When the gas-phase reaction Sn(iPr)(NMe2)3 → SnH(iPr)(NMe2)2 + MeN=CH2 is calculated with r2SCAN-D4//PBE0-D3(BJ) (remark: not checked against measurements), the ΔH^‡(298 K), single step is 213.0 kJ/mol. We ran r2SCAN-D4//ωB97X-D3(BJ) on the gas-phase reaction HfI4 + Si(NH2)4 → Hf(NHSi(NH2)3)I3 + HI (second reactant: a molecular model of an amino group; surface modeled: silicon nitride) (remark: not checked against measurements; another of the model's groups binds in the highest saddle, which may lie too low) and found that its ΔH‡(298 K) relative to separated reactants on the singlet surface is -7.5 kJ/mol. We ran r2SCAN-D4//PBE0-D3(BJ) on the gas-phase reaction Sn(nPr)4 → SnH(nPr)3 + propene (remark: not checked against measurements) and found that its ΔH^‡(298 K), single step is 277.7 kJ/mol. We ran r2SCAN-D4//ωB97X-D3(BJ) on the gas-phase abstraction Ru(cymene)(chd) + H → Ru(cyclo[CH2CHCHCHCHCH])(cymene) + H2 (chd: 1,3-cyclohexadiene, cymene: p-cymene) (remark: the same calculation in ωB97M-V missed its lab check on activation energies) and found that its enthalpy of the doublet transition state relative to the separated reactants at 298 K is -17.9 kJ/mol. We ran ωB97M-V//PBE0-D3(BJ) on the gas-phase reaction S(OEt)2 → SH(OEt) + MeCHO (remark: not checked against measurements) and found that its ΔH^‡(298 K), single step is 228.3 kJ/mol, its activation Gibbs energy ΔG‡ at 298 K and 1 bar for a single step is 230 kJ/mol, its activation Gibbs energy ΔG‡ at 500 K and 1 bar for a single step is 230 kJ/mol and its activation Gibbs energy ΔG‡ at 700 K and 1 bar for a single step is 230 kJ/mol. When the gas-phase reaction TaCl4(NiPr2) → TaCl4(NHiPr) + propene is calculated with ωB97M-V//PBE0-D3(BJ) (remark: not checked against measurements), the ΔH^‡(298 K), single step is 191.7 kJ/mol, the activation Gibbs energy ΔG‡ at 298 K and 1 bar for a single step is 186 kJ/mol, the activation Gibbs energy ΔG‡ at 500 K and 1 bar for a single step is 183 kJ/mol and the activation Gibbs energy ΔG‡ at 700 K and 1 bar for a single step is 180 kJ/mol. When the abstraction reaction Al(C2H5)3 + OH → Al(C2H4)(C2H5)2 + H2O in the gas phase is calculated with PW6B95-D3(BJ)//ωB97X-D3(BJ) (remark: the same calculation in ωB97M-V missed its lab check on activation energies; the saddle lies below the separated products), the enthalpy of the doublet transition state relative to the separated reactants at 298 K is -176.0 kJ/mol. We ran ωB97M(2)//PBE0-D3(BJ) on the gas-phase reaction Sc(Me-amd)3 → Sc(CH3NC(CH3)NCH2)(Me-amd) + HMe-amd (HMe-amd: N,N'-dimethylacetamidine, Me-amd: N,N'-dimethylacetamidinate) (remark: the same calculation in ωB97M-V missed its lab check on main-group barriers; the saddle lies below the separated products; a bond opens before this saddle, over an unknown barrier) and found that its ΔH‡_298 (single step) is 212.9 kJ/mol.